Calculated properties

- amorphous In-Ga oxide (In:Ga = 2:1), O atom (bonded to 1 In and 2 Ga; 2.60 Å from the defect) at interstitial H (charge -1; as H on metal; nearest metals In at 1.9 Å, In at 1.9 Å, Ga at 2.5 Å, Ga at 2.6 Å and In at 3.2 Å): LAK on r2SCAN geometries (remark: such values missed their lab check; a learned potential made the glass; usually not the lowest form at this charge; includes a lasting rearrangement of the glass) ¹⁷O quadrupole coupling C_Q (eQV_zz/h) 5.21 MHz
- InGaZnO4 (P2/m), Hf on In's site next to a vacancy of Zn, Ga and Zn ordered in rows, charge 0, spin 1/2, on the In site with 6 O at a mean 2.19 Å, about C1 symmetry, nucleus: Ga with 5 O at 1.87 to 2.18 Å, 1.89 Å from the atom with the most spin: HSE06 (remark: this charge is never the stable one; the isotropic part lacks core polarization) isotropic hyperfine parameter a(⁶⁹Ga) -98.1 MHz, Ga-69 dipolar hyperfine constant A_dip (A∥ = A_iso + 2A_dip) -1.08 MHz
- OH-terminated amorphous SiO2 (4.1 OH nm⁻²), MoF6 adsorbed on a full inhibitor layer of acetic acid (bound by AcOH + OH* → C2H3O2* + H2O; 3.4 per nm²), cell footprint 1.45 nm²: r2SCAN+rVV10 (remark: not checked against measurements; one patch of a glass that a learned potential made; the slab has a lower form) molecular ΔE_ads (negative for binding) -0.53 eV
- reaction C2H2* → 2 CH* on Ir(111) precovered with 7.8 CH per nm², 1.03 nm² of surface per periodic cell: rev-vdW-DF2 (remark: this method missed its lab check on clean surfaces' barriers; the barrier may be too high, as the path starts above the reactants' lowest state; any barrier to entering the layer is left out) transition-state energy relative to the gas-phase reactant -1.09 eV
- HfZrO4 (P2_1, no. 4), Hf-site Cu, ordered alloy: HSE06 (remark: a further charge may be stable; the carriers may be the host's own; a charge may not be stable; this method missed its lab check) most positive stable charge state 3 e
- gas-phase dissociative ionization e⁻ + iPrOH → CH3CH(CH2)OH⁺ (rearranged) + H + 2 e⁻, parent molecule: isopropanol: CCSD(T)//ωB97X-D3(BJ) reaction threshold energy from thermochemistry at 0 K 10.16 eV
- amorphous indium gallium zinc oxide with an atomic ratio of In:Ga:Zn = 1:3:6, O atom (bonded to 1 Ga and 3 Zn at 1.93 to 2.05 Å), undefected host, quenched structure no. 3: HSE06 on r2SCAN geometries (remark: such values missed their lab check; a learned potential made the glass) ¹⁷O quadrupole coupling C_Q (eQV_zz/h) 2.68 MHz
- AbA-BcB-AbA-CaC-AcA-stacked 5-layer MoS2, stacking listed bottom to top, anions in uppercase: rev-vdW-DF2 (remark: not checked against measurements) interlayer distance between the facing atomic planes of layers 1 and 2 from the bottom 3.018 Å, interlayer distance between the facing atomic planes of layers 2 and 3 from the bottom 3.016 Å, interlayer distance between the facing atomic planes of layers 3 and 4 from the bottom 3.017 Å, interlayer distance between the facing atomic planes of layers 4 and 5 from the bottom 3.042 Å
- RuAl (Pm-3m), free-standing 0.63 nm thick (110) film, 3 atomic layers, with 7.9 Cl atoms/nm² adsorbed in an ordered layer on the top face, 300 K, current along [1-10]: PBEsol on rescaled r2SCAN geometries (remark: not checked against measurements; functionals differ widely on its moments; the adsorbed atoms are so close that they probably repel and overlap) width-normalised Sharvin conductance GSh/W 4.17 G₀/nm, ballistic Landauer conductance per cross-sectional area G/A 0.511 ×10¹⁵ S/m², bulk-normalized ballistic conductance per area 0.373, conductivity relative to bulk at the same constant relaxation time 0.240, ballistic conductance normalized to the clean-film value in the same crystallographic direction 0.561
- 4H-SiC (P6_3mc, no. 186), defect pair of a vacant C site and C-site B, 4H polytype, charge 0, spin 1/2, on the quasi-cubic site of C and the quasi-cubic site of C, about C1 symmetry, nucleus: Si with 3 C at 1.85 to 1.91 Å, with the most spin: HSE06 net unpaired spin inside the atomic Voronoi polyhedron 0.207 electrons, s-orbital spin population in the atom's PAW sphere 0.020 electrons, site-projected net spin of p character (PAW sphere) 0.069 electrons, integrated d spin density inside the atomic PAW sphere 0.007 electrons
- gas-phase reaction WO(NMe2)4 → W(O)H(NMe2)3 + MeN=CH2: PBE0-D3(BJ) (remark: not checked against measurements) reaction enthalpy change, ΔH_rxn (298 K) 123.8 kJ/mol, ΔrS(298 K, 1 bar) 182 J/(mol K)
- a Si dangling bond (backed by two C and one N) near the interface of nitrided SiO2 on 4H-SiC(11-20), 0.6 Å into the 4H-SiC from interface 2, total charge 0, reaction: Si-H → H in one of that atom's back bonds: r2SCAN + harmonic transition-state theory (remark: one path at one site in one model; only H's modes are counted; no tunnelling; the same calculation in HSE06 missed its lab check) H/D KIE for the forward step at 125 °C 1.9, H/D KIE for the forward step at 400 °C 1.6, hydrogen/deuterium rate ratio of the back reaction at 125 °C 2.2, hydrogen/deuterium rate ratio of the back reaction at 400 °C 1.7
- Ga2O3 in the amorphous state, O atom (bonded to 3 Ga; 3.52 Å from the defect) (the lower in coupling of 2 such) at an O vacancy (charge +2; the missing O was bonded to 3 Ga; nearest metals Ga at 1.9 Å, Ga at 2.0 Å, Ga at 2.1 Å, Ga at 2.7 Å and Ga at 2.9 Å): LAK on r2SCAN geometries (remark: such values missed their lab check; a learned potential made the glass) ¹⁷O quadrupole coupling C_Q (eQV_zz/h) 3.84 MHz
- hydroxylated anatase TiO2(001) surface (4.7 terminal OH/nm²), F atom (in C2F3O2; bonded to C; one of 3 alike) of the adsorbed product of the step OH* + CF3COOH → O2CCF3* + H2O, areal coverage of 0.78 per square nanometer: r2SCAN on r2SCAN+rVV10 geometries (remark: the real surface's full reconstruction is left out; the product may have lower forms) Q_Bader of F (ground state) -0.66 e, F Bader charge (core-hole state, incl. hole charge) 0.08 e, core-hole-induced increase in the adsorbate's Bader electron count (overestimates CT) 0.13
- the gas-phase dissociative electron attachment e⁻ + PGMEA → CH3OCH2CH(O)CH3⁻ + CH3CO, parent molecule: 1-methoxy-2-propyl acetate: ωB97M-V//ωB97X-D3(BJ) (remark: not checked against measurements) reaction threshold energy from thermochemistry at 0 K 2.31 eV
- loss of one O atom from adsorbed CH2C(O)CHC(CH2)O to the Mo(111) surface, leaving CH2CCHC(CH2)O* and O*: optB88-vdW//rev-vdW-DF2 (remark: not checked against measurements) reaction energy for separately adsorbed reactants and products -0.89 eV
- Si2ON2 (Cmc21), Pt on Si's site: HSE06 (remark: spin-orbit coupling matters here, and is left out; less sure for a partly filled d or f shell; the host's gap may be too narrow) charge-state transition level (0/+) referenced to the VBM 1.05 eV, charge-state transition level (0/+) under the CBM 5.54 eV, charge-state transition level (−/0) referenced to the VBM 2.41 eV, charge-state transition level (−/0) under the CBM 4.19 eV, charge-state transition level (2−/−) referenced to the VBM 4.00 eV, charge-state transition level (2−/−) under the CBM 2.60 eV
- gas-phase reaction Al(CH3)Br2 → Al(CH3)Br + Br: r2SCAN+rVV10//PBE0-D3(BJ) (remark: not checked against measurements) molar enthalpy of reaction at 298 K 418.9 kJ/mol
- H-covered Si(001)-2×1, strained by +1.5% in its plane, reaction H* + H* → H2(g) (recombinative desorption; both atoms leave one Si atom) with both atoms from the first of two neighbouring top atoms that aren't dimerised (SiH-H and SiH-H), 2.44 nm² cell: RPBE//r2SCAN+rVV10 (remark: not checked against measurements) energy change of reaction, final state = separated products 1.39 eV, ΔE_rxn (adsorbed products, before desorption) 1.77 eV
- P substituting for Al at the coincidence interface of Al-terminated θ-CuAl2(001) with two sheets of graphene, a single solute atom per 1.08 nm², 3:20 in-plane cell ratio, misoriented by 15°, graphene strained 3.5%/-0.4%: r2SCAN+rVV10 (remark: not checked against measurements; an idealized interface, with no sites tried inside the graphene) min E_seg vs. substitutional solute in bulk CuAl2 (E_seg < 0: segregation favored) -0.70 eV
- SiHCH3 on the (111) surface of nickel: rev-vdW-DF2 adsorbate net charge from Bader charge analysis 0.50 e, ΔΦ_ads at an area of 0.85 nm² per adsorbate -0.79 eV, maximum harmonic vibrational wavenumber of the adsorbate 3036 cm^-1
- a 4-atom Au cluster on monolayer WSe2, lowest form found, unreacted with the surface: r2SCAN+rVV10 (remark: this method missed its lab check) −E_form per atom of the adsorbed cluster, relative to isolated adatoms (positive = stable) 1.32 eV, E_(N−1) + E1 − EN (adsorbed clusters and isolated adatom) 2.14 eV, energy per metal atom referenced to the bulk phase of the metal 1.55 eV, cohesive energy per atom of the adsorbed cluster, including its bonding to the surface, vs. free atoms (positive = bound) 2.27 eV, E_frag (2 + 2 atoms, fragments adsorbed) 1.33 eV
- the reaction TiCpCl3(g) + 21/2 SiH2Cl2(g) → TiSi2(s) + CpH(g) + 7 SiHCl3(g) + 3/2 SiCl2(g) + 13/2 H2(g): ωB97M(2) with measured sublimation enthalpies and rev-vdW-DF2's formation energy of the solid (remark: the same calculation in ωB97M-V missed its lab check) ΔH_298K for the reaction 2.10 eV
- Na single atom on pristine 1H-phase MoSe2 monolayer, free-standing: r2SCAN+rVV10 (remark: not checked against measurements) through-plane migration barrier across the sheet from the landing site 5.74 eV
- the reaction BH2OCH(CH2N(CH3)2)(CH3)* → BHOCH(CH2N(CH3)2)(CH3)* + H* on Cu(111): harmonic transition-state theory on RPBE//rev-vdW-DF2 (remark: the reactant is unbound in this method, so this means little) decadic logarithm of the forward rate coefficient in s⁻¹ at 200 °C 11.1, decadic logarithm of the forward rate coefficient in s⁻¹ at 300 °C 11.5, decadic logarithm of the forward rate coefficient in s⁻¹ at 400 °C 11.7
- As in place of one Si atom in the top plane of the Si-terminated PtSi(011) surface, axes b < a < c: BEEF-vdW on rescaled rev-vdW-DF2 geometries (remark: the same calculation in rev-vdW-DF2 missed its lab check on pure metals) formation energy of substitutional As at the Si site relative to AsH3(g) − 3/2 H2(g) and Si(s) -1.04 eV, energy of segregation from the corresponding site 5.1 Å deep to this site (negative if favorable) -1.43 eV
- non-polar orthorhombic (Pbcn) HfO2 with Al on 6.25% of the cation sites and Ta on 6.25% of the cation sites, stress-free, one quasi-random Hf28Al2Ta2O64 cell: r²SCAN (remark: not checked against measurements) E − E_Pca2_1 -15.7 meV per formula unit
- gas-phase dissociation WOCl4(OMe2) → WOCl3(OMe2) + Cl: PBE0-D3(BJ)//ωB97X-D3(BJ) (remark: not checked against measurements) bond dissociation energy D_0 2.63 eV
- surface dissociation step AlHBr2* + * → AlBr2* + H* on Al/Sc-terminated Al3Sc(111): harmonic transition-state theory on optB88-vdW//rev-vdW-DF2 (remark: the same calculation in rev-vdW-DF2 missed its lab check on barriers) decadic logarithm of the forward rate coefficient in s⁻¹ at 200 °C 10.5, decadic logarithm of the forward rate coefficient in s⁻¹ at 300 °C 10.8, decadic logarithm of the forward rate coefficient in s⁻¹ at 400 °C 11.0, base-10 logarithm of the per-site reverse rate constant in s⁻¹ at 300 °C and unit coverages 9.1, log10 γ at 300 °C, γ = reaction probability per gas-surface collision 0.0
- the gas-phase dissociative ionization e⁻ + SbHBr2 → SbHBr + Br⁺ + 2 e⁻: ωB97M-V//ωB97X-D3(BJ) (remark: not checked against measurements) reaction threshold energy from thermochemistry at 0 K 14.33 eV
- gaseous Al(NMe2)3, name: tris(dimethylamido)aluminium: ωB97X-D3(BJ) zero-point energy correction 6.773 eV
- V_La on LaSi2(112) (ThSi2 prototype, Si termination), unreconstructed surface, lowest-energy termination: r²SCAN (remark: not checked against measurements; this ideal face wouldn't be stable in equilibrium) effective formation energy E_f,eff at T = 300 °C, referenced to the stoichiometric bulk 0.48 eV